DFT results

| formula | space group | case | theory | remark | result |
|---|---|---|---|---|---|
| aqueous [MoO(C5H7O2)(OH)2(H2O)] | - | distorted octahedral, doublet, ligand bound by 2 carbonyl O; ligand, in any protonation state: acetylacetonate | ωB97M-V/SMD//B3LYP-D4 with no outer waters | - | Mo IAO atomic charge 1.79 e; intrinsic atomic orbital charge on the acetylacetonate ligand -0.37 e; average net charge per OH⁻ ligand from IAO population analysis -0.47 e; oxo ligand charge (IAO) -0.58 e; net IAO charge on the coordinated water molecule 0.09 e; max q_IAO(H) 0.424 e |
| monoclinic hafnium oxide | P2_1/c | (S_O + Ca_Hf) complex, charge +1, spin 1/2, on the O site with 3 Hf at a mean 2.08 Å, about C1 symmetry, nucleus: O with 3 Hf at 2.07 to 2.27 Å and 1 Ca at 2.33 Å, 3.27 Å from the atom with the most spin | r²SCAN on HSE06 geometries | this charge is never the stable one | quadrupolar coupling constant χ of oxygen-17 1.70 MHz; spin density integrated over the atom's Voronoi cell 0.018 electrons |
| second transition state in the aqueous oxidation of the Si-Si bond of SiF2-Si on an edge of a ten-atom cage cut from silicon and capped with H, as on a (100) face (a cluster model of silicon) by H2O2 with HF | - | 3 further explicit waters, etchant at 1 mol/L, its parts already together, multistep oxidation; at this point: Si-O forms, Si-Si breaks, O-O breaks and H transfer | B3LYP-D4/C-PCM | - | distance between the central Si and the leaving Si 2.474 Å; magnitude of the imaginary vibrational frequency 263 1/cm |
| oxygen-vacancy–hydrogen complex near the interface of an amorphous ZrO2 film on amorphous Al2O3 | - | 0.6 Å from interface 1 on the amorphous ZrO2 side | HISS | one site in one model; the glass itself may hold the carrier; the same calculation in HSE06 missed its lab check | (0/-1) charge transition level above the VBM of amorphous ZrO2 5.43 eV |
| N2 Ta1 Ti1 | I4_1/amd | Nb_Ta, ordered alloy | r2SCAN | - | Bader charge on Nb 1.62 e; atomic magnetic moment of niobium 0 μB; V_rel 1.7 Å3; d_min(Nb-N) 2.21 Å |
| reaction Si2H6* + Cl* → SiH3SiH2* + HCl* on Si-terminated IrSi(011) (axes b < a < c) precovered with 8.9 Cl per nm² | - | simulation cell of 1.57 nm² in the surface plane | harmonic transition-state theory on RPBE//rev-vdW-DF2 | - | log10(k_f/s⁻¹) at 200 °C, per site at unit coverages -10.7; log10(k_f/s⁻¹) at 300 °C, per site at unit coverages -6.9; log10(k_f/s⁻¹) at 400 °C, per site at unit coverages -4.1; log10 of the reverse reaction rate per site in s⁻¹ at unit coverages and 300 °C -10.7 |
| the reaction Rh(EtCp)(cod)* → Rh(cod)* + (EtCp)* on Rh(211) precovered with 7.9 O per nm² | - | 1.78 nm² cell, cod: 1,5-cyclooctadiene | optB88-vdW//rev-vdW-DF2 | the same calculation in rev-vdW-DF2 missed its lab check on clean surfaces' barriers; it binds differently on the clean surface | E_TS(covered) − E_TS(clean), both relative to the gas phase 1.85 eV |
| beta-Ga2O3 | C2/m | S on O's site next to a vacancy of O, charge +1, spin 1/2, on the O site with 3 Ga at a mean 1.91 Å and the O site with 3 Ga at a mean 1.91 Å, about C1 symmetry, nucleus: Ga with 3 O at 1.85 to 1.89 Å, with the most spin | r²SCAN on HSE06 geometries | this charge is never the stable one | e²qQ/h for ⁶⁹Ga 16.1 MHz; spin density integrated over the atom's Voronoi cell 0.386 electrons |
| a-GeO2 | - | one Ar atom, lowest-energy site in one cell, centered 3.38 Å from the nearest atom of the pristine glass, shortest contact Ar–O 3.39 Å | PBE0-D3(BJ) on r²SCAN+rVV10 geometries | not checked against measurements; a learned potential made the glass | solution energy (relative to the free gas, negative if bound) -0.22 eV |
| reaction Al(N(CH3)2)2(Cp)* → Al(N(CH3)2)2* + (Cp)* on Al-terminated D023-ZrAl3(110) | - | - | optB88-vdW//rev-vdW-DF2 | the same calculation in rev-vdW-DF2 missed its lab check | activation energy from the adsorbed reactant 0.53 eV; apparent activation barrier, referenced to the gas-phase reactant -2.54 eV |
| bare Ge(100), with buckled dimers (p(2×2)) | - | surface Ge atom (bonded to 3 Ge, and to F of the adsorbate; 0.4 Å below the adsorbate-free surface's top heavy atom) beside reacted SF4 (split into F2S (on Ge) and 2 × F (on Ge)), coverage 0.78 per nm² | PBEsol ΔSCF on r²SCAN+rVV10 geometries | its lab check passed, but had no case like this; a 3p hole stands in for the 3d one; other products may be lower | Ge 3d5/2 BE (vs. E_vac of the adsorbate-free surface, one-point calibration to experiment) 34.13 eV; Ge 3d5/2 relative binding energy (substrate line set to zero) 0.31 eV |
| amorphous In-Ga-Zn oxide (In:Ga:Zn = 3:2:1) | - | Zn atom (neighbours O at 1.87, 1.94, 2.05 and 2.14 Å; nearest metal Ga at 2.91 Å; 2.15 Å from the defect) at an O vacancy with one H 3.1 Å away (charge 0; as H on metal; the missing O was bonded to 2 In and 2 Ga; the metals nearest to the vacant site are Zn at 2.2 Å, In at 2.2 Å, In at 2.3 Å, In at 2.5 Å and Ga at 3.6 Å) | LAK on r²SCAN geometries | a learned potential made the glass; it may ionize in a larger cell; this form is never the stable one in HSE06 | s-orbital spin population in the atom's PAW sphere 0.002 electrons; p component of the local spin magnetization in the PAW sphere 0.005 electrons; n_d↑ − n_d↓ in the atom's PAW sphere 0.013 electrons |